Q: What does DFT-PBEsol give for InAl6 (C2/m)?
A: The average In-site bond length (12 nearest neighbors) is 3.010 angstrom.

Q: What does DFT-PBE give for TiWIn6 (C2/m, no. 12)?
A: The average In-site bond length (12 nearest neighbors) is 3.106 angstrom.